Calculated properties

1. TiNbMoCo (Imm2, orthorhombic): PBEsol+SOC average DOS within approximately ±0.2 eV of the Fermi level 1.176 states/eV per atom